| compound | symmetry | method | theoretical density [g/cm3] | formation energy with respect to competing phases [meV/atom] | cohesive energy of the solid [eV/atom] |
|---|---|---|---|---|---|
| Mn6UO12 | P-1, #2 | r2SCAN | 5.84 | 71 | 5.37 |